Calculated properties

In₃Al₂N₅ (space group Imm2, #44), neutral In interstitial, 30-atom cell, from the pure elements / r2SCAN+rVV10 / formation energy E_f 7.7 eV
AlCu(010) slab (space group P2₁/m, #11), 11.9 Å film / HSE12 / workfunction 4.6 eV